DFT results

PBEsol gives ZnTi3N [Pm-3m] an atomic volume of 13.4 Å³ per atom.